formula, space group, case, method, result, experimental value
Sb2Se2Te, -, nanosheet, PBE+D3, VBM depth below vacuum 5.5 eV, -
Hf2ReIr, "Fm-3m, no. 225", "O_i^{0}, 32-atom cell, from the pure elements", DFT-PBEsol, E_f -1.8 eV, -
alpha-cristobalite SiO2, "P41212, no. 92", "(001) slab, 5.3 Å film", PET-OMat-S (machine-learned potential), specific surface energy 1.9 J m-2, "SiO2 (amorphous): mean surface energy 0.26 J/m² (296 K, total surface energy (enthalpy), heat of solution)"
ZrWSi, Ima2, "(010) surface, 9.4 Å film", DFT-PBEsol, work function φ 3.5 eV, -